DFT results

According to PBEsol on HSE06 geometries, the Zn_Ge defect in rutile germanium(IV) oxide [P4₂/mnm] (charge -1, spin 1/2, about D2h symmetry, nucleus: Ge with 6 O at 1.84 to 1.93 Å, 2.87 Å from the atom with the most spin, mean of 2 alike) (remark: not a gapped ground state in this method) has a nuclear quadrupole coupling constant CQ of ⁷³Ge of -23.2 MHz and an atomic spin population (Voronoi partitioning) of -0.001 electrons. At the DD-PBE0 on HSE06 geometries level, the (Al_Y–Ge_Y) defect complex in C-type yttrium sesquioxide (charge 0, spin 1/2, on the Y site with 6 O at a mean 2.28 Å and the Y site with 6 O at a mean 2.28 Å, about C1 symmetry, nucleus: Ge with 3 O at 1.82 to 1.89 Å, part of the defect and with the most spin) (remark: this charge is never the stable one) shows a nuclear quadrupole coupling constant CQ of ⁷³Ge of 20.6 MHz and an atomic spin population (Voronoi partitioning) of 0.500 electrons. At the HSE06 level, the (Ge_Al–Ge_Al) defect complex in alpha-aluminum(III) oxide (charge +1, spin 1/2, about C3 symmetry, nucleus: Ge with 3 O at 1.89 Å, part of the defect and with the most spin) (remark: this charge is never the stable one) shows a nuclear quadrupole coupling constant CQ of ⁷³Ge of -21.3 MHz, an EFG asymmetry parameter η of 0.00, an atomic spin population (Voronoi partitioning) of 0.407 electrons, a spin-up minus spin-down s occupation in the atom's PAW sphere of 0.408 electrons, an integrated p spin density inside the atomic PAW sphere of 0.023 electrons and a Nd↑ − Nd↓ in the atom's PAW sphere of 0.001 electrons. According to PBEsol on HSE06 geometries, the (Ge_Al–V_N) defect complex in wurtzite aluminium nitride (charge -3, spin 1/2, about Cs symmetry, nucleus: Ge with 3 Al at 2.34 to 2.37 Å, part of the defect and with the most spin) has a nuclear quadrupole coupling constant CQ of ⁷³Ge of -98.6 MHz and an atomic spin population (Voronoi partitioning) of 0.339 electrons. At the PBEsol on HSE06 geometries level, Ge on Si's site next to Ge on Si's site in beta-Si3N4 [P63/m] (charge -1, spin 1/2, about C1 symmetry, nucleus: Ge with 4 N at 1.87 to 1.93 Å, part of the defect and with the most spin) (remark: this charge is never the stable one; the sign means little, as η is near 1) shows a nuclear quadrupole coupling constant CQ of ⁷³Ge of 16.4 MHz.